{"formula": "Hg2PbS4Zn", "sg": "I-42m", "xc": "optB88-vdW", "remark": "without LO-TO splitting", "highest-frequency Γ mode without LO–TO splitting [cm⁻¹]": 305}
{"formula": "In2Mg6Pt", "sg": "P-62m", "xc": "PBEsol", "remark": "doubtful", "density of states within about 0.2 eV of the Fermi energy [states/eV per atom]": 0.328}
{"formula": "HfZrO4", "sg": "Cmmm", "case": "at 6 GPa", "xc": "GLLB-SC", "calculated E_g^dir [eV]": 6.790}
{"formula": "Hf2Pt2SbTl", "sg": "I-42d", "case": "in the unit cell of Hf2Pt2AlSb", "xc": "r2SCAN", "calculated E_g^dir [eV]": 0.967}